TiZrLu2O7 (Imma)
functional: PBEsol
remark: doubtful: the cell and its end members may not have kept one structure
energy of mixing from Lu2Ti2O7 and Lu2Zr2O7 in the Fd-3m structure: 1.907 meV/atom